Crystal & Space group & System & Method & Remark & Result & observed \\
\hline
rhombohedral LiCuBi₂S₆ & R3, #146 & - & r²SCAN & - & density of states within about 0.2 eV of the Fermi level 0.635 states/eV per atom & - \\
B2 IrAl & Pm-3m & - & LDA & doubtful & density of states within about 0.2 eV of the Fermi level 0.288 states/eV per atom & - \\
orthorhombic Fe₄STe₃ & Pmm2, #25 & +1% biaxial strain in the (100) plane & optB88-vdW & doubtful & density of states within about 0.2 eV of the Fermi level 0.748 states/eV per atom; spin polarisation near the Fermi level -12.97 %; largest spin moment on one atom 1.990 μB & - \\
orthorhombic TiMoCo₂ & Cmmm, #65 & - & SCAN & - & density of states within about 0.2 eV of the Fermi level 0.954 states/eV per atom; mean Fermi velocity 3.629 10⁵ m/s & - \\
monoclinic NbWGe₂Si₂ & Cm, #8 & - & r²SCAN & - & density of states within about 0.2 eV of the Fermi level 0.253 states/eV per atom & - \\
cubic Laves phase YRh₂ & - & - & r²SCAN & doubtful: the k-mesh, or the interpolation on it, may be too coarse & density of states within about 0.2 eV of the Fermi level 0.519 states/eV per atom & - \\
HfZr2MoSi4 & Pmmm & - & PBEsol & - & density of states within about 0.2 eV of the Fermi level 0.591 states/eV per atom & - \\
Hf3Nb2CN4 & R-3m & - & r²SCAN & - & density of states within about 0.2 eV of the Fermi level 0.331 states/eV per atom & - \\
C54 TiSi₂ & - & at 12 GPa & WC & - & density of states within about 0.2 eV of the Fermi level 0.346 states/eV per atom & - \\
4H-Au & P6₃/mmc, #194 & - & optB88-vdW & - & density of states within about 0.2 eV of the Fermi level 0.276 states/eV per atom & - \\
orthorhombic RuB₂ & Pmmn, #59 & +2.4% biaxial strain in the (001) plane, other dimensions held & r²SCAN+rVV10 & - & density of states within about 0.2 eV of the Fermi level 0.194 states/eV per atom; energy relative to the unstrained cell 20.94 meV/atom; mean in-plane stress, positive in tension 15.01 GPa & - \\
WC-type TaC & - & - & PBEsol & - & density of states within about 0.2 eV of the Fermi level 0.809 states/eV per atom; mean Fermi velocity 3.758 10⁵ m/s; shear modulus (Hill average) 146.6 GPa; Young's modulus (Hill average) 380.2 GPa; elastic constant C11 536.3 GPa; elastic constant C12 183.9 GPa & TaC (Fm-3m): shear modulus = 221 GPa, Young's modulus = 560 GPa \\
orthorhombic Ga₃PBiSb & Imm2, #44 & - & PBE+D3(BJ) & doubtful & density of states within about 0.2 eV of the Fermi level 0.047 states/eV per atom & - \\
GeGa2Te4 & I-4m2 & on the lattice of GeSc2Te4 & PBEsol & - & density of states within about 0.2 eV of the Fermi level 0.600 states/eV per atom & - \\
γ-TiCu & - & -1% uniaxial strain along [001] & LDA (VWN) & - & density of states within about 0.2 eV of the Fermi level 0.617 states/eV per atom; mean Fermi velocity 3.651 10⁵ m/s & - \\
rhombohedral IrPt₂NiSi₂ & R-3m, #166 & at 8 GPa & LDA & - & density of states within about 0.2 eV of the Fermi level 0.656 states/eV per atom & - \\
MgGeSi2N4 & I-4 & at 4 GPa & LDA & doubtful & density of states within about 0.2 eV of the Fermi level 0.043 states/eV per atom & - \\
cubic TaP & Fm-3m, #225 & - & PBE & - & density of states within about 0.2 eV of the Fermi level 0.689 states/eV per atom & - \\
Ta2TiC3 & Immm & -0.5% biaxial strain in the (010) plane & PBE & - & density of states within about 0.2 eV of the Fermi level 0.307 states/eV per atom; energy relative to the unstrained cell 1.283 meV/atom; mean in-plane stress, positive in tension -3.816 GPa & - \\
cubic LiPtAl₂ & Fm-3m, #225 & - & LDA & - & density of states within about 0.2 eV of the Fermi level 0.240 states/eV per atom; mean Fermi velocity 10.03 10⁵ m/s & - \\
rhombohedral AuBiSSe & R3m, #160 & - & PBE+D4 & - & density of states within about 0.2 eV of the Fermi level 0.260 states/eV per atom; mean Fermi velocity 4.233 10⁵ m/s & - \\
rock-salt LuTe & Fm-3m & - & PBE+D3(BJ) & - & density of states within about 0.2 eV of the Fermi level 0.538 states/eV per atom; mean Fermi velocity 8.323 10⁵ m/s & - \\
AlB2-type LuSi₂ & - & - & PBE & - & density of states within about 0.2 eV of the Fermi level 0.549 states/eV per atom; mean Fermi velocity 6.919 10⁵ m/s & - \\
TaNbN & P3m1 & +1% uniaxial strain along [0001] & PBE & - & density of states within about 0.2 eV of the Fermi level 0.412 states/eV per atom; mean Fermi velocity 6.096 10⁵ m/s; energy relative to the unstrained cell 1.137 meV/atom; uniaxial stress, positive in tension 2.658 GPa & - \\